First-principles data

| Formula | System | Functional | Remark | Result |
|---|---|---|---|---|
| bare (0001)-oriented titanium surface | - | RPBE on r2SCAN+rVV10 geometries | - | work function φ 4.31 eV |
| HfO2/Si(001) | Si dangling bond (backed by two Si and one O) (charge -1; 0.3 Å into the Si from the interface; nearest its centre are Si at 0.0 Å, O at 1.7 Å and Si at 2.4 Å) in a stack | PBEsol on HSE06 geometries | atoms' shifts narrowly missed their lab check; one small model of the interface | O 1s ΔBE due to the defect (initial state, single atom, r = 3.7 Å from the defect centre) 0.10 eV; change in Si 2p binding energy on introducing the defect (initial-state model, single atom, lower in value of 2 kinds of site 3.8 Å from the defect centre) -0.25 eV; initial-state Si 2p BE shift due to the defect for the atom with the higher of 2 distinct values 3.8 Å from its center -0.13 eV; Hf 4f ΔBE due to the defect (initial state, single atom, r = 3.8 Å from the defect centre) 0.01 eV; mean initial-state Si 2p core-level shift (CLS) in binding energy due to the defect for 2 atoms at 3.9 Å from its centre -0.25 eV; mean initial-state Si 2p core-level shift (CLS) in binding energy due to the defect for 2 atoms at 4.0 Å from its centre -0.26 eV |